Compound; Space group; Theory; Lowest optical-branch frequency at the BZ center (negative for an imaginary mode) [cm-1]
MgV2S4; No. 12; GGA-PBEsol; 163.7